{"formula": "trigonal S", "sg": "P3221, #154", "case": "+1% strain applied along the [0001] axis", "measured": "unstrained S (Fddd): density 2 g/cm³ (293 K)", "xc": "HSE06+D3", "a [Å]": 8.012, "c lattice constant [Å]": 4.370, "density ρ [g/cm3]": 1.972, "average distance from each atom to its closest neighbor [Å]": 2.045, "minimum first-shell distance around S [Å]": 2.044, "longest S–neighbour distance in the first coordination sphere [Å]": 2.049}